Calculations on In2Ga3P2As3 (space group Imm2) (+2% biaxial strain in the (001) plane) with optB88-vdW yield an average volume per atom of 25.8 Å3/atom.
Calculations on HgSbP (space group Cm) with r2SCAN yield a calculated Eg of 0.00 eV.
Calculations on the magnesium beryllium tin arsenide MgBeSn₂As₄ (space group I4̄) with r2SCAN yield a θD from the mean sound velocity of 300.4 K.
With HSE06, we obtain for the lanthanum gallium germanide LaGa₂Ge₂ (space group P3̄m1) a lowest q = 0 optical phonon frequency ν_opt (minus sign if imaginary) of 74.91 cm^-1.